Simulation summary

When the band of the torsion of OH bonded to Hf (one mode per cell) at the reacting site before the step Hf-O-H* + Hf(NMe2)4 → Hf-O-Hf(NMe2)3* + HNMe2 (earlier: HfCl4 binds at O-H and loses Cl as HCl, then H2O replaces the grafted group's Cl with OH, releasing HCl (three times)) on hydroxylated (101) face of α-cristobalite SiO<sub>2</sub> with 4.9 OH nm⁻² present as single silanols (1.6 nm² cell) is calculated with rev-vdW-DF2 (remark: such values missed their lab check in r2SCAN+rVV10; less sure, as it couples to atoms that were held), the harmonic frequency is 419 1/cm.

When C<sub>N</sub>–Be<sub>Al</sub> in w-AlN (charge +4, C1 symmetry, local vibrational mode: the highest of 3, mainly a stretch of N-C) is calculated with PBEsol at r²SCAN's lattice, the ω<sub>harm</sub> (72-site cell, 1 k-point) is 1168 1/cm.

When v<sub>O</sub>–Be<sub>Ga</sub> in β-Ga<sub>2</sub>O<sub>3</sub> (charge -1, at a 6-fold site of Ga and a 3-fold site of O, C1 but nearly Cs symmetry, local vibrational mode: the highest of 2) is calculated with PBEsol at r²SCAN's lattice (remark: its lab check passed, but had no case like this), the harmonic vibrational frequency is 886 1/cm.

When v<sub>O</sub>–Si<sub>Zr</sub> in baddeleyite (ZrO<sub>2</sub>) (charge +2, at a 4-fold site of O and a 3-fold site of O, C1 symmetry, local vibrational mode: the 2nd highest of 2) is calculated with RPBE at r²SCAN's lattice (remark: its lab check passed, but had no case like this; may lie within the host's longitudinal optical band), the harmonic vibrational frequency is 810 1/cm.

When N on Ge's site next to Si on Ge's site in diamond-cubic Ge (space group Fd-3m) (at the measured lattice, charge -1, Cs symmetry, local vibrational mode: the highest of 5, shared by the defect's N and Si) is calculated with HSE06 hybrid DFT, the ω<sub>harm</sub> (64-site cell, 1 k-point) is 728 1/cm.

We ran PBEsol at r²SCAN's lattice on Mg on Si's site next to vanadium (V, which isn't a vacancy) on Si's site in 4H-SiC (space group P63mc) (4H polytype, charge -1, Cs symmetry, local vibrational mode: the highest of 5, mostly of atoms other than the defect's Mg) (remark: the structure may be metastable in r2SCAN; may lie within the host's longitudinal optical band) and found that its harmonic vibrational frequency is 952 1/cm.

We ran rev-vdW-DF2 on the band of the C-H stretch of CH bonded to three Si (one mode per cell) at the reacting site after the step AsH3(g) → AsH2* + H* (at the two atoms of one dimer (bare Si and bare C)) on adsorbate-free Si(001)-(2x1) (2.4 nm² cell) (remark: the product may have lower forms) and found that its harmonic frequency is 2923 1/cm.

When the band of the antisymmetric deformation of SiH3 bonded to O (mixed with the umbrella of SiH3 bonded to O; Si-O stretch of O bonded to Ga and Si; the higher in wavenumber of 2 such; one mode per cell) at the reacting site before the step O-SiH3* + H2O → O-SiH2(OH)* + H2 (earlier: SiH3(NiPr2) binds at O-H and loses NiPr2 as HNiPr2) on amorphous InGaZnO4 with 6.9 OH per nm² (1.2 nm² cell) is calculated with r²SCAN+rVV10 (remark: such values missed their lab check in r2SCAN+rVV10; one small patch, and a learned potential made the glass), the harmonic frequency is 988 1/cm.